First-principles data

compound & space group & theory & enthalpy of mixing ΔH_mix from the I4̄2m end members BeCd₃Te₄ and BeHg₃Te₄ [meV/atom] \\
\hline
HgCd₂BeTe₄ & I4̄2m & DFT-HSE06 & 0.892 \\